DFT results

Task: estimate the HSE06 result for the (100) surface of Al2 As6 Ga3 In1 (space group C2, monoclinic) (film 6.1 angstroms in thickness).
Answer: mean nearest-neighbor separation 2.462 angstrom, distance between the top and bottom atomic planes of the slab 4.756 angstrom and shortest interatomic distance 2.438 angstrom

Task: estimate the r²SCAN result for the (110) surface of Ca2 Hg1 Sn1 (space group Fm-3m, cubic) (film 16.0 angstroms in thickness).
Answer: mean nearest-neighbor separation 3.259 angstrom, distance between the top and bottom atomic planes of the slab 13.53 angstrom and shortest interatomic distance 3.198 angstrom

Task: estimate the r2SCAN+D3(BJ) result for an ultrathin sheet of S3 Se3 Ta1 W2 (space group Cm, monoclinic) (2L).
Answer: mean nearest-neighbor separation 2.454 angstrom, thickness between the outermost atoms 9.461 angstrom and mean interlayer spacing ⟨d⟩ 6.231 angstrom

Task: estimate the r²SCAN result for the (010) surface of Ir1 Nb2 Pd1 Si2 (space group Pmc2₁, orthorhombic) (film 7.3 angstroms in thickness).
Answer: mean nearest-neighbor separation 2.487 angstrom, distance between the top and bottom atomic planes of the slab 5.838 angstrom and shortest interatomic distance 2.383 angstrom

Q: What does r²SCAN give for the (010) surface of Sn6S2SeTe3 (space group C2/m) (12.9 Å film)?
A: The mean nearest-neighbor separation is 2.764 angstrom, the distance between the top and bottom atomic planes of the slab is 11.37 angstrom and the shortest interatomic distance is 2.657 angstrom.

Task: estimate the r²SCAN result for the (101) surface of Mg4IrCu (space group P4/mmm) (9.1 Å film).
Answer: mean nearest-neighbor separation 2.647 angstrom, distance between the top and bottom atomic planes of the slab 8.976 angstrom and shortest interatomic distance 2.526 angstrom

Q: What does HSE06 give for the (10-11) surface of geikielite (magnesium titanate) (space group R-3, rhombohedral) (film 4.2 angstroms in thickness)?
A: The mean nearest-neighbor separation is 1.873 angstrom, the distance between the top and bottom atomic planes of the slab is 2.835 angstrom and the shortest interatomic distance is 1.834 angstrom.

Task: estimate the HSE06 result for the (100) surface of Br1 Sb1 Sr2 (space group I4₁/amd, tetragonal) (film 9.7 angstroms in thickness).
Answer: mean nearest-neighbor separation 3.215 angstrom, distance between the top and bottom atomic planes of the slab 6.698 angstrom and shortest interatomic distance 3.155 angstrom

Q: What does HSE06 give for the (010) surface of Cd2 Hg1 Se2 Te1 (space group Cm, monoclinic) (film 4.4 angstroms in thickness)?
A: The mean nearest-neighbor separation is 2.616 angstrom, the distance between the top and bottom atomic planes of the slab is 3.048 angstrom and the shortest interatomic distance is 2.577 angstrom.

Q: What does r²SCAN give for the (100) surface of Al1 Ca1 Mg1 Pt2 (space group I-4m2, tetragonal) (film 8.2 angstroms in thickness)?
A: The mean nearest-neighbor separation is 2.601 angstrom, the distance between the top and bottom atomic planes of the slab is 6.576 angstrom and the shortest interatomic distance is 2.442 angstrom.

Q: What does PBEsol give for the (0001) surface of Co3 Nb2 Zn2 (space group R-3m, rhombohedral) (film 19.0 angstroms in thickness)?
A: The mean nearest-neighbor separation is 2.442 angstrom, the distance between the top and bottom atomic planes of the slab is 17.59 angstrom and the shortest interatomic distance is 2.418 angstrom.

Task: estimate the PBEsol result for a (010)-cut slab of Ge1 Mn2 Rh3 (thickness ≈ 13 Å, indices referred to the ordered cell, Fe substituted for the outermost Mn).
Answer: mean nearest-neighbor separation 2.534 angstrom, thickness between the outermost atoms 10.76 angstrom and nearest-neighbor distance between a substituted site and the rest of the film 2.578 angstrom

Task: estimate the r²SCAN result for the (100) surface of Rh1 Y3 (space group Pnma, orthorhombic) (film 7.1 angstroms in thickness).
Answer: mean nearest-neighbor separation 2.717 angstrom, distance between the top and bottom atomic planes of the slab 6.281 angstrom and shortest interatomic distance 2.591 angstrom

Q: What does r²SCAN give for the (0001) surface of Al2 Co3 Ga2 (space group R-3m, rhombohedral) (film 6.4 angstroms in thickness)?
A: The mean nearest-neighbor separation is 2.412 angstrom, the distance between the top and bottom atomic planes of the slab is 4.853 angstrom and the shortest interatomic distance is 2.402 angstrom.

Task: estimate the HSE06 result for the (001) surface of LaVO₄ (lanthanum vanadate) (space group I4₁/a, tetragonal) (film 11.9 angstroms in thickness).
Answer: mean nearest-neighbor separation 1.826 angstrom, distance between the top and bottom atomic planes of the slab 10.68 angstrom and shortest interatomic distance 1.671 angstrom

Q: What does HSE06 give for the (100) surface of MgZn2S2Se (space group Imm2) (9.7 Å film)?
A: The mean nearest-neighbor separation is 2.354 angstrom, the distance between the top and bottom atomic planes of the slab is 8.399 angstrom and the shortest interatomic distance is 2.282 angstrom.

Task: estimate the PBEsol result for the (10-10) surface of EuCdSn (space group P63mc) (16.9 Å film).
Answer: mean nearest-neighbor separation 3.019 angstrom, distance between the top and bottom atomic planes of the slab 15.75 angstrom and shortest interatomic distance 2.869 angstrom

Q: What does HSE06 give for the (010) surface of Ca1 Rb2 S4 Zn2 (space group C2/m, monoclinic) (film 5.9 angstroms in thickness)?
A: The mean nearest-neighbor separation is 2.517 angstrom, the distance between the top and bottom atomic planes of the slab is 4.220 angstrom and the shortest interatomic distance is 2.127 angstrom.

Task: estimate the PBEsol result for the (100) surface of As1 Cu4 (space group I4/m, tetragonal) (film 8.7 angstroms in thickness).
Answer: mean nearest-neighbor separation 2.473 angstrom, distance between the top and bottom atomic planes of the slab 7.523 angstrom and shortest interatomic distance 2.420 angstrom

Task: estimate the r²SCAN result for the (001) surface of Au2 Pd3 Sn2 (space group C2/m, monoclinic) (film 6.5 angstroms in thickness).
Answer: mean nearest-neighbor separation 2.735 angstrom, distance between the top and bottom atomic planes of the slab 5.126 angstrom and shortest interatomic distance 2.706 angstrom

Q: What does r²SCAN give for the (11-20) surface of η-Ti3N2 (space group R-3m) (8.9 Å film)?
A: The mean nearest-neighbor separation is 2.006 angstrom, the distance between the top and bottom atomic planes of the slab is 7.367 angstrom and the shortest interatomic distance is 1.892 angstrom.

Task: estimate the r²SCAN result for the (100) surface of ZrNbGa (space group P4/nmm) (5.7 Å film).
Answer: mean nearest-neighbor separation 2.725 angstrom, distance between the top and bottom atomic planes of the slab 3.770 angstrom and shortest interatomic distance 2.698 angstrom

Q: What does r²SCAN give for the (101) surface of Al3 Cu2 Ru1 (space group P4/mmm, tetragonal) (film 14.2 angstroms in thickness)?
A: The mean nearest-neighbor separation is 2.513 angstrom, the distance between the top and bottom atomic planes of the slab is 13.01 angstrom and the shortest interatomic distance is 2.446 angstrom.

Task: estimate the r²SCAN result for the (110) surface of Ni2 W1 (space group Immm, orthorhombic) (film 4.2 angstroms in thickness).
Answer: mean nearest-neighbor separation 2.484 angstrom, distance between the top and bottom atomic planes of the slab 2.020 angstrom and shortest interatomic distance 2.467 angstrom

Q: What does r²SCAN give for the (100) surface of Hf1 Sc1 Sn1 (space group P4/nmm, tetragonal) (film 10.5 angstroms in thickness)?
A: The mean nearest-neighbor separation is 2.966 angstrom, the distance between the top and bottom atomic planes of the slab is 8.541 angstrom and the shortest interatomic distance is 2.905 angstrom.

Task: estimate the r²SCAN result for the (010) surface of C1 Hf1 N4 Zr4 (space group Imm2, orthorhombic) (film 9.1 angstroms in thickness).
Answer: mean nearest-neighbor separation 2.192 angstrom, distance between the top and bottom atomic planes of the slab 7.051 angstrom and shortest interatomic distance 2.069 angstrom

Q: What does r²SCAN give for the (10-10) surface of Co3 Ir1 Nb2 (space group P6₃/mmc, hexagonal) (film 4.1 angstroms in thickness)?
A: The mean nearest-neighbor separation is 2.394 angstrom, the distance between the top and bottom atomic planes of the slab is 2.811 angstrom and the shortest interatomic distance is 2.261 angstrom.

Task: estimate the r²SCAN result for the (10-10) surface of Cu1 Mg1 P1 (space group P6₃mc, hexagonal) (film 10.2 angstroms in thickness).
Answer: mean nearest-neighbor separation 2.388 angstrom, distance between the top and bottom atomic planes of the slab 8.886 angstrom and shortest interatomic distance 2.195 angstrom

Task: estimate the r2SCAN+rVV10 result for an ultrathin sheet of CoCl₃ (cobalt(III) chloride) (space group R-3, rhombohedral) (3L).
Answer: mean nearest-neighbor separation 2.237 angstrom, thickness between the outermost atoms 13.83 angstrom and mean interlayer spacing ⟨d⟩ 5.647 angstrom

Q: What does r²SCAN give for the (010) surface of As3 Ga1 In3 N1 (space group Cm, monoclinic) (film 10.1 angstroms in thickness)?
A: The mean nearest-neighbor separation is 2.298 angstrom, the distance between the top and bottom atomic planes of the slab is 9.105 angstrom and the shortest interatomic distance is 1.850 angstrom.

Q: What does PBEsol give for the (100) surface of Co3 Ni1 (space group Pmmn, orthorhombic) (film 7.9 angstroms in thickness)?
A: The mean nearest-neighbor separation is 2.389 angstrom, the distance between the top and bottom atomic planes of the slab is 5.952 angstrom and the shortest interatomic distance is 2.379 angstrom.

Task: estimate the r²SCAN result for the (100) surface of Fe3 Ni7 (space group C2/m, monoclinic) (film 12.4 angstroms in thickness).
Answer: mean nearest-neighbor separation 2.413 angstrom, distance between the top and bottom atomic planes of the slab 11.01 angstrom and shortest interatomic distance 2.371 angstrom